Formula & Symmetry & Theory & Modulus of rigidity [GPa] & Young's modulus E [GPa] \\
\hline
triclinic HfTiNb$_{2}$O$_{6}$N$_{2}$ & P-1, no. 2 & DFT (r2SCAN) & 95 & 251 \\